Simulation summary

FePd9Ag2 (P4/mmm, tetragonal) | DFT-PBEsol | unit cell dimension a 3.901 Å | lattice constant c 11.57 Å
YAgS2 (C2/m, monoclinic), (110) slab, thickness t = 11.5 Å | HISS+SOC | calculated lowest direct band-gap energy E_dir 3.731 eV